r2SCAN with spin–orbit coupling predicts that BaBiZnF7 (space group No. 14) has a spin-splitting energy ΔE (VB) of 0.00 meV, a VB spin-splitting coefficient α of 0.00 eV Å, a CB spin splitting of 0.00 meV and a coefficient α of the linear-in-k spin splitting in the conduction band of 0.00 eV Å.